Task: estimate the PBEsol ΔSCF on r²SCAN+rVV10 geometries result for a surface Hf atom (bonded to 7 O; 1.3 Å below the adsorbate-free surface's top heavy atom) beside reacted XeF2 (split into Xe (with no bond to the surface) and 2 × F (on Hf)) on hydroxylated m-HfO2(001) at a bridging OH coverage of 7.6 nm⁻² (coverage 0.95 per nm²) (remark: its lab check passed, but had no case like this; its calibration, in a metal, may not carry over; other products may be lower; less sure for a transition metal in a compound).
Answer: BE(Hf 4f7/2) relative to E_vac of the surface prior to adsorption (single-line experimental calibration) 21.32 eV

Task: estimate the r²SCAN result for an O atom (bonded to 2 In and 1 Zn; 3.20 Å from the defect) at interstitial H (charge +1; as a hydroxyl; nearest metals Zn at 2.2 Å, Zn at 2.4 Å, Zn at 2.4 Å, Zn at 2.5 Å and Zn at 3.2 Å) in amorphous InGaZnO_x (In/Ga/Zn molar ratio 2/1/3) (remark: such values missed their lab check; a learned potential made the glass; includes a lasting rearrangement of the glass).
Answer: ¹⁷O NMR quadrupolar coupling parameter C_Q 3.85 MHz and asymmetry η_Q of the quadrupole coupling tensor 0.61

Task: estimate the TASK on r²SCAN geometries result for α-Ga2O3 (R-3c) with Ta on 1.56% of the Ga sites (6.5×10²⁰ cm⁻³) (periodic array of neutral dopants, at the undoped r2SCAN lattice, site symmetry 1, no spin-orbit coupling) (remark: not checked against measurements; another form is close in energy, and other methods may prefer it; dopant states pin the Fermi level, so the carrier count is an estimate).
Answer: average majority-spin Ta d-level energy in the conduction band above the valence-band edge 5.45 eV, lower edge of the majority-spin Ta d band in the conduction band relative to the VBM 5.37 eV, E_top(majority-spin Ta d, CB) − E_VBM 5.50 eV, electron filling of the spin-majority Ta d-derived level in the conduction band 0.0 % and share on Ta of the majority-spin Ta d level in the conduction band 77 %

Q: What does HSE give for interstitial P in cristobalite-like GeSe2 in I-42d (remark: a lower state may be missing; a charge may not be stable; a further charge may be stable; this method missed its lab check)?
A: The max. stable charge state q is 3 e.

Q: What does HSE give for chlorine substituting for oxygen in amorphous indium gallium zinc oxide (In:Ga:Zn = 2:1:2) (remark: a learned potential made the glass; not checked against measurements)?
A: The site-to-site standard deviation of the oxygen vacancy filling energy (from ½Cl2, charge +2 → +1, E_F at the conduction band minimum) is 0.51 eV.

Task: estimate the PW6B95-D3(BJ)//ωB97X-D3(BJ) result for the gas-phase complex formed between RuF5 and (CH3)3CNH2 before protolysis releases HF and leaves Ru((CH3)3CNH)F4 (quartet) (remark: not checked against measurements).
Answer: H(298 K) − ΣH(free reactants, 298 K) -233.9 kJ mol⁻¹

Task: estimate the optB88-vdW//rev-vdW-DF2 result for the surface reaction NH3(ads) → NH2(ads) + H(ads) on Cp-covered Ir(111) (1.9 Cp nm⁻²) (1.61 nm² cell) (remark: the same calculation in rev-vdW-DF2 missed its lab check on clean surfaces' barriers; the layer has a lower arrangement that the search missed).
Answer: activation energy from the adsorbed reactant 1.16 eV

Task: estimate the r²SCAN result for He trapped at a vacancy of Si in CoSi2 in Fm-3m (He next to 7 Si and 6 Co).
Answer: lowest of the three local vibrational mode energies of He (host atoms fixed) 70 meV, intermediate ħω of the three localized He modes in a rigid host lattice 87 meV and highest vibrational mode energy ħω of He (host atoms fixed) 87 meV